{"compound": "LiB6C", "space_group": "Amm2, orthorhombic", "system": "neutral V_{B} defect", "method": "r²SCAN", "change in net magnetic moment per vacancy [μ_B]": 1}
{"compound": "double perovskite strontium nickel tungstate", "space_group": "I4/m, tetragonal", "system": "neutral V_{O} defect", "method": "r2SCAN+U", "change in net magnetic moment per vacancy [μ_B]": 2}